{"formula": "beta-silicon nitride", "sg": "P63/m", "case": "La atom occupying a Si lattice site, La shifted off its lattice site (interstitial-like, adjacent vacancy), net defect charge -1, no phonon scattering by carriers, direction-averaged", "xc": "r2SCAN + T-matrix and Boltzmann transport", "remark": "this method missed its lab check on dopants that give free carriers; the defect's scattering is probably a little low; rough, as it's largely extrapolated to long waves; this method makes the pure crystal's conductivity far too high", "lattice thermal conductivity at 300 K (1e21 defects/cm³) [W/(m K)]": 16.7}
{"formula": "indium gallium zinc oxide", "sg": "R3m", "case": "As atom occupying a Zn lattice site, modeled as ordered, net charge +3 per defect, ignoring phonon scattering by free carriers, mean over all directions", "xc": "r2SCAN + T-matrix and Boltzmann transport", "remark": "this method missed its lab check on dopants that give free carriers; the defect's scattering is probably a little low; the real, disordered material conducts heat much less well", "lattice thermal conductivity at 300 K (1e17 defects/cm³) [W/(m K)]": 24.7, "lattice thermal conductivity at 300 K (1e18 defects/cm³) [W/(m K)]": 24.5, "lattice thermal conductivity at 300 K (1e19 defects/cm³) [W/(m K)]": 22.9, "lattice thermal conductivity at 300 K (1e20 defects/cm³) [W/(m K)]": 16.8, "lattice thermal conductivity at 300 K (1e21 defects/cm³) [W/(m K)]": 8.91}